Calculated properties

SrAu4Te (space group F-43m) by r2SCAN → Fermi-level DOS including spin-orbit effects 0.00 per eV per atom